Computed values

Ni5PdIn9 (space group P31m) / r²SCAN+rVV10 / volume per atom 17.8 Å3/atom
MgCd2HgS4 (space group I-42m), +1.6% uniaxial strain along [100] / revTPSS / hole effective mass (harmonic mean over directions) 0.429 m0 / median energy of optical transitions 5.645 eV
Ba3SrTi4O10 (space group I4/mmm) / PBEsol / volume per atom 13.8 Å3/atom
Fr3RbNa2BiAs (space group P3m1) / PET-MAD-S 1.6 (machine-learned potential) (remark: without LO-TO splitting) / ω_max(Γ) 163 cm⁻¹
Sr2CoH5 (space group I4mm) / LDA / hole effective mass (harmonic mean over directions) 1.141 m0 / G_H 32.89 GPa / E_VRH 81.51 GPa / C11 88.21 GPa / C12 40.59 GPa
Ga2Sb2Se3Te3 (space group P2/m) / r²SCAN+D3(BJ) / electronic density of states near the Fermi level (within about 0.2 eV) 0.399 states/eV per atom
In8As7Sb (space group P-4m2) / HSE12 / electron band mass 0.03 m0
YbCo2Ga2 (space group I4/mmm), -2% biaxial strain in the (001) plane / MACE-MPA-0 (machine-learned potential) / volume per atom 16.1 Å3/atom
SrAg2GeS2Se2 (space group P1), -2% biaxial strain in the (010) plane / evGW@r²SCAN / computed E_g (direct) 1.350 eV
Hg3Mg3SSe5 (space group P3m1) / PBEsol / volume per atom 27.0 Å3/atom
ScHfIn4 (space group F-43m) / PET-OMAD-S (machine-learned potential) / lowest optical phonon frequency at Γ (imaginary shown as negative) -48.97 cm⁻¹
Cs6OSe2 (space group P-3m1), at 0.5 GPa / PET-OMAD-S (machine-learned potential) / volume per atom 35.4 Å3/atom
BiSbS3 (space group C2/m) / SCAN / computed E_g (direct) 1.228 eV
CaCrRh2 (space group P4/mmm) / r2SCAN / electronic density of states near the Fermi level (within about 0.2 eV) 0.687 states/eV per atom / mean carrier speed at the Fermi energy 3.978 10⁵ m/s / near-E_F spin polarization 35.14 % / G_H 46.57 GPa / E_VRH 123.1 GPa / C11 175.5 GPa
KMnAs (space group P4/nmm), at 4.5 GPa / PBEsol / computed band gap 0.00 eV
Ba2CuO3 (space group Immm), +2.4% uniaxial strain along [010], other dimensions held / PBEsol / electronic density of states near the Fermi level (within about 0.2 eV) 0.119 states/eV per atom / energy difference ΔE with respect to the unstrained lattice 4.047 meV per atom / uniaxial tensile stress (negative in compression) 3.468 GPa
Au2AlBO4 (space group I-4) / r2SCAN / crystal density 9.263 g cm⁻³ / mean NN distance 1.758 Å / lattice parameter a 4.829 Å / lattice parameter c 7.620 Å / average Au-site bond length (4 nearest neighbors) 2.447 Å
Ag4TeSeS6 (space group P1) / r2SCAN / lattice parameter a 6.585 Å / b-axis length 6.645 Å / lattice parameter c 7.891 Å / crystal density 4.992 g cm⁻³ / mean NN distance 2.364 Å
FeNi2Ga (space group P4/mmm) / PBEsol / electronic density of states near the Fermi level (within about 0.2 eV) 0.911 states/eV per atom / mean carrier speed at the Fermi energy 1.932 10⁵ m/s / near-E_F spin polarization -77.04 % / max. atomic spin moment m_s 2.397 μB / magnetocrystalline anisotropy per atom (positive favours an easy axis over an easy plane) 0.083 meV per atom / K_u 1.182 MJ/m³
Ru2Ge3 (space group R-3c), -0.5% biaxial strain in the (10-10) plane / BLYP (remark: doubtful: the gap is so narrow that the bands may be crossed or inverted) / computed band gap 0.11 eV [expt.: unstrained Ru2Ge3 (tetragonal (high-temperature), P-4c2): band gap = 0.34 eV (high-temperature phase, from resistivity, resistivity vs temperature)]
Ta2NbW2Mo4 (space group C2/m) / BLYP (remark: doubtful: it includes the strain energy of another functional's geometry) / E_form -0.11 eV/atom
Au2CuPbTe4 (space group I-42m) / PBEsol / electronic density of states near the Fermi level (within about 0.2 eV) 0.520 states/eV per atom / G_H 11.53 GPa / E_VRH 32.33 GPa / C11 64.93 GPa / C12 49.68 GPa / C13 51.40 GPa
La2ZnSb4 (space group P-4m2) / PBEsol / E_form -0.82 eV/atom
FrCrS2 (space group R-3m), spins tetrahedral / BLYP+U / max. atomic spin moment m_s 3.306 μB
SnGePb6 (space group Pmm2), at 0.5 GPa / r2SCAN / largest Pb–ligand distance in the first coordination shell 2.980 Å / ΔV/V -1.438 %
Ti2Si2CrC5 (space group P3m1) / PET-OMat-S (machine-learned potential) / G_H 69.76 GPa / E_VRH 184.2 GPa / C11 306.8 GPa / C12 112.1 GPa / C13 105.6 GPa / C33 278.7 GPa
MnFeCoNi (space group I-4m2), at 12 GPa / LDA / electronic density of states near the Fermi level (within about 0.2 eV) 1.389 states/eV per atom / mean carrier speed at the Fermi energy 2.390 10⁵ m/s / near-E_F spin polarization 5.64 % / max. atomic spin moment m_s 1.420 μB
Cu2In2O2SSe (space group P4mm) / r²SCAN+D3(BJ) / volume per atom 15.2 Å3/atom
Cu2AlInO4 (space group R-3m) / r²SCAN+D3(BJ)-ATM (remark: without LO-TO splitting) / ω_max(Γ) 795 cm⁻¹
Ba7Y3O2 (space group Cmmm) / r2SCAN (remark: doubtful: it relaxed to a cell whose proportions differ from the given one's by over 8%) / volume per atom 39.2 Å3/atom
MoRu5Si4 (space group P4/mmm) / MACE-MPA-0 (machine-learned potential) (remark: without LO-TO splitting) / ω_max(Γ) 415 cm⁻¹
Tl2CdTiS4 (space group I-42m) / GLLB-SC / hole effective mass (harmonic mean over directions) 0.832 m0